Simulation summary

Q: What does DFT (PBEsol) give for CdZnO$_2$ in Pmc2$_1$?
A: The average volume per atom is 13.8 A^3/atom.